Calculated properties

polar o-phase (Pca21) Hf$_{0.5}$Zr$_{0.5}$O$_{2}$ (001) film with 6 layers of metal ions and vacuum on both sides, polar axis c, Hf and Zr in alternate planes, with 1 × (O²⁻ added on the positive face and O²⁻ taken off on the negative face) per 26 Å² cell, faces named by its polarization as cut | one-shot HSE06 on r²SCAN+rVV10 orbitals and geometries (remark: not checked against measurements; the film left that phase as it relaxed, and what it became depends on the search; the k-mesh can miss a band edge) | ionization energy at the positive polar face 8.09 eV | IP on the negative side of the polarization 8.10 eV | electron affinity (positive polarization face) 2.77 eV | E$_{ea}$ (negatively polarised face) 2.77 eV | calculated bandgap (counting any surface states) 5.3 eV
CoSi$_{2}$, loosely packed step along the [11$\bar{2}$] direction on the (111) facet, fluorite phase, average over 8-coordinate Si atoms (bond cutoff 2.76 Å) on the unreconstructed (375) vicinal surface, steps one trilayer high, 9.4 Å wide terraces capped by a full Si–Co–Si trilayer, edge termination favoured by PBEsol at midpoint chemical potentials, Si-rich by 1 atom per repeat compared with crystal and terraces, with minimum coordination 5 at Si | DFT (PBEsol) | z − z$_{bulk}$ (z along the outward normal of the vicinal surface) 0.02 angstrom | mean bond-length relaxation (d − d$_{bulk}$)/d$_{bulk}$ -0.2 %